Computed values

Compound & Case & Method & σn at ε = 0% [GPa] & σn at ε = 3% [GPa] & σn at ε = 6% [GPa] & σn at ε = 9% [GPa] & σn at ε = 12% [GPa] & σn at ε = 15% [GPa] \\
\hline
interstitially dissolved B at the Σ5 (310)[001] symmetric tilt GB of fcc Cu & one B per 0.20 nm² of grain boundary, 0 K tensile test along the boundary normal without Poisson contraction, 40-site bicrystal, smallest width 3.6 Å, boundary separation 12 Å, strain referenced to the pristine bicrystal length, tensile positive & DFT-PBEsol & -2.7 & 3.2 & 8.3 & 12.5 & 15.3 & 17.8 \\